Calculated properties

[r2SCAN+rVV10] TlCuS (space group Pnma): crystal density = 7.95 g/cm³, signed distance to the hull of all other phases (positive above) = -19 meV per atom, energy of cohesion = 3.54 eV per atom
[r2SCAN+rVV10] BiAuS2 (space group C2/c): crystal density = 7.80 g/cm³, energy of cohesion = 3.36 eV per atom
[r2SCAN] B₂S₂O₉ (space group C2): crystal density = 2.65 g/cm³, signed distance to the hull of all other phases (positive above) = -57 meV per atom, energy of cohesion = 5.11 eV per atom
[r2SCAN] UTc2C2 (space group P-3m1): crystal density = 12.11 g/cm³, signed distance to the hull of all other phases (positive above) = 116 meV per atom, energy of cohesion = 6.76 eV per atom, total DOS at the Fermi energy = 0.85 per eV per atom
[PBE] RbNdSe₂ (space group R3̄m): crystal density = 4.83 g/cm³
[r2SCAN] K₂C₂ (space group I4₁/acd): crystal density = 1.61 g/cm³, signed distance to the hull of all other phases (positive above) = 164 meV per atom, energy of cohesion = 4.10 eV per atom; vs experiment: density = 1.62 g/cm³ (X-ray)
[r2SCAN] Sr₂HfNbO₆ (space group P2₁/c): crystal density = 6.73 g/cm³, energy of cohesion = 6.68 eV per atom, total DOS at the Fermi energy = 0.202 per eV per atom
[r2SCAN] CoFeSeS₃ (space group Pm): crystal density = 5.45 g/cm³, signed distance to the hull of all other phases (positive above) = 51 meV per atom, energy of cohesion = 3.87 eV per atom, total DOS at the Fermi energy = 0.19 per eV per atom
[r2SCAN+U] Ni₃TeO₆ (space group P1): crystal density = 6.25 g/cm³, signed distance to the hull of all other phases (positive above) = 31 meV per atom
[r2SCAN] TaSeBr (space group P1̄), no spin: crystal density = 7.39 g/cm³, energy of cohesion = 4.89 eV per atom
[r2SCAN] CuGa₅S₄ (space group I4̄): crystal density = 4.34 g/cm³, signed distance to the hull of all other phases (positive above) = 95 meV per atom, energy of cohesion = 3.54 eV per atom
[r2SCAN] CaWMoO₇ (space group P1): crystal density = 4.45 g/cm³, energy of cohesion = 6.04 eV per atom
[r2SCAN] BaFeCoGe₂ (space group P4/nmm): crystal density = 6.37 g/cm³, signed distance to the hull of all other phases (positive above) = 195 meV per atom, energy of cohesion = 4.11 eV per atom, total DOS at the Fermi energy = 0.45 per eV per atom
[r2SCAN] BaCu2S2 (space group Pnma): crystal density = 5.67 g/cm³, signed distance to the hull of all other phases (positive above) = 3 meV per atom, energy of cohesion = 4.27 eV per atom
[PBE] CeN (space group Fm-3m): crystal density = 7.93 g/cm³, signed distance to the hull of all other phases (positive above) = -288 meV per atom, energy of cohesion = 6.29 eV per atom, total DOS at the Fermi energy = 1.24 per eV per atom; vs experiment: density = 7.89 g/cm³, cohesive energy = 293 kcal/mol (six-coordinate structure)
[r2SCAN] Rb₂HfF₆ (space group Fm3̄m): crystal density = 4.52 g/cm³, signed distance to the hull of all other phases (positive above) = 51 meV per atom, energy of cohesion = 5.11 eV per atom
[r2SCAN+rVV10] Nb₂PTe₂ (space group R3̄m): crystal density = 6.94 g/cm³, signed distance to the hull of all other phases (positive above) = 69 meV per atom, energy of cohesion = 5.13 eV per atom, total DOS at the Fermi energy = 0.53 per eV per atom
[HSE06] Li5Si (space group P6/mmm): crystal density = 1.13 g/cm³
[r2SCAN+D4] CdF2 (space group I41/amd): crystal density = 4.85 g/cm³; vs experiment: CdF2 (Fm-3m): density = 6.34 g/cm³ (single crystal)
[r2SCAN+rVV10] AuCl (space group P2₁/m): crystal density = 7.98 g/cm³, signed distance to the hull of all other phases (positive above) = 41 meV per atom, energy of cohesion = 2.84 eV per atom; vs experiment: AuCl (I41/amd): density = 7.57 g/cm³, cohesive energy = 129.2 kcal/mol (298 K)
[r2SCAN] V₃SbH (space group Ama2): crystal density = 7.45 g/cm³, signed distance to the hull of all other phases (positive above) = 29 meV per atom, energy of cohesion = 4.03 eV per atom, total DOS at the Fermi energy = 0.54 per eV per atom
[PBE] Rb3BiO4 (space group P-421c): crystal density = 4.55 g/cm³, signed distance to the hull of all other phases (positive above) = 31 meV per atom, energy of cohesion = 3.39 eV per atom
[r2SCAN] BaP₂N₄ (space group Ama2): crystal density = 4.62 g/cm³, energy of cohesion = 4.99 eV per atom
[PBE] Ti2Sb (space group Cmce): crystal density = 6.32 g/cm³, signed distance to the hull of all other phases (positive above) = -21 meV per atom, energy of cohesion = 4.90 eV per atom, total DOS at the Fermi energy = 0.82 per eV per atom
[r2SCAN] Y₄MgSe₃S₄ (space group Cm): crystal density = 3.94 g/cm³, signed distance to the hull of all other phases (positive above) = 63 meV per atom, energy of cohesion = 5.27 eV per atom
[r2SCAN] KCoH3 (space group P63/mmc): crystal density = 2.72 g/cm³, signed distance to the hull of all other phases (positive above) = 0 meV per atom, energy of cohesion = 2.75 eV per atom, total DOS at the Fermi energy = 0.06 per eV per atom
[PBE] LaIrB (space group P4/nmm), no spin: crystal density = 9.29 g/cm³, energy of cohesion = 6.47 eV per atom, total DOS at the Fermi energy = 0.80 per eV per atom
[r2SCAN+U] Fe₃VO₆ (space group R3): crystal density = 5.15 g/cm³, signed distance to the hull of all other phases (positive above) = 8 meV per atom
[r2SCAN] Li₅Mg₄Hg (space group C2/m): crystal density = 2.80 g/cm³, signed distance to the hull of all other phases (positive above) = 11 meV per atom, energy of cohesion = 1.66 eV per atom, total DOS at the Fermi energy = 0.34 per eV per atom
[r2SCAN+U] MnSO₃·H₂O (space group C2): crystal density = 2.77 g/cm³, signed distance to the hull of all other phases (positive above) = 76 meV per atom
[r2SCAN+rVV10] Li₂C₆(CO₃) (space group P321): crystal density = 2.21 g/cm³, energy of cohesion = 6.33 eV per atom, total DOS at the Fermi energy = 0.051 per eV per atom
[r2SCAN] LuNi4Sn (space group F-43m): crystal density = 10.56 g/cm³, signed distance to the hull of all other phases (positive above) = 8 meV per atom, energy of cohesion = 4.73 eV per atom, total DOS at the Fermi energy = 0.69 per eV per atom